| Crystal | Symmetry | System | Method | Remark | Result |
|---|---|---|---|---|---|
| gaseous WPhF5⁻ | - | doublet, anion of: pentafluoro(phenyl)tungsten | ωB97X-D3(BJ) | - | center-to-ligand W-C separation 2.175 Å; shortest W–F bond length (central atom to ligand) 1.862 Å; longest W(center)–F(ligand) distance 1.962 Å; smallest C–W–F valence angle 89 °; widest angle at tungsten between W–C and W–F bonds 180 °; min ∠F-W-F 89 ° |
| gaseous W(CO)(N2)⁻ | - | doublet, anion of: carbonyl(dinitrogen)tungsten | ωB97X-D3(BJ) | - | W–C interatomic distance 1.867 Å; center-to-ligand W-N separation 1.937 Å; C–W–N interatomic angle 85 ° |
| gaseous WMe⁻ | - | quintet, anion of: methyltungsten | ωB97X-D3(BJ) | - | W–C interatomic distance 2.154 Å |
| gaseous WPhCl5⁺ | - | doublet, cation of: pentachloro(phenyl)tungsten | ωB97X-D3(BJ) | - | center-to-ligand W-C separation 2.203 Å; shortest W–Cl bond length (central atom to ligand) 2.237 Å; longest W(center)–Cl(ligand) distance 2.341 Å; smallest C–W–Cl valence angle 65 °; widest angle at tungsten between W–C and W–Cl bonds 152 °; min ∠Cl-W-Cl 87 ° |
| gaseous WEtF5⁺ | - | doublet, cation of: ethylpentafluorotungsten | ωB97X-D3(BJ) | - | center-to-ligand W-C separation 2.544 Å; shortest W–F bond length (central atom to ligand) 1.793 Å; longest W(center)–F(ligand) distance 1.811 Å; smallest C–W–F valence angle 79 °; widest angle at tungsten between W–C and W–F bonds 177 °; min ∠F-W-F 88 ° |
| gaseous W(iPr)F5 | - | name: pentafluoro(isopropyl)tungsten | ωB97X-D3(BJ) | - | center-to-ligand W-C separation 2.118 Å; shortest W–F bond length (central atom to ligand) 1.850 Å; longest W(center)–F(ligand) distance 1.863 Å; smallest C–W–F valence angle 79 °; widest angle at tungsten between W–C and W–F bonds 146 °; min ∠F-W-F 80 ° |
| gaseous WCp2⁺ | - | quartet, cation of: bis(cyclopentadienyl)tungsten | ωB97X-D3(BJ) | - | center-to-ligand W-C separation 2.321 Å; Cnt–W–Cnt angle (Cnt = cyclopentadienyl centroid) 180 ° |
| gaseous W(CO)2⁺ | - | quartet, cation of: dicarbonyltungsten | ωB97X-D3(BJ) | a ground state's spin is unsure | center-to-ligand W-C separation 1.988 Å; ∠C–W–C 88 ° |
| gaseous W(CF3)Cl5⁺ | - | doublet, cation of: pentachloro(trifluoromethyl)tungsten | ωB97X-D3(BJ) | - | W–C interatomic distance 2.923 Å; shortest W–Cl bond length (central atom to ligand) 2.165 Å; longest W(center)–Cl(ligand) distance 2.232 Å; smallest C–W–Cl valence angle 76 °; widest angle at tungsten between W–C and W–Cl bonds 177 °; min ∠Cl-W-Cl 87 ° |
| gaseous W(CO)4(PF3)⁻ | - | doublet, anion of: tetracarbonyl(trifluorophosphine)tungsten | ωB97X-D3(BJ) | - | center-to-ligand W-C separation 2.036 Å; W–P interatomic distance 2.222 Å; min ∠C-W-C 89 °; widest angle at tungsten between two W–C bonds 171 °; smallest C–W–P valence angle 94 °; widest angle at tungsten between W–C and W–P bonds 96 ° |
| gaseous WMe⁺ | - | quintet, cation of: methyltungsten | ωB97X-D3(BJ) | - | W–C interatomic distance 2.001 Å |
| Cu | Fm$\bar{3}$m, no. 225 | substitutional-interstitial W-C pair (W on the Cu site), supercell with 108 lattice sites | DFT (r2SCAN) | - | W–C distance in the lowest-energy configuration found 1.90 Å |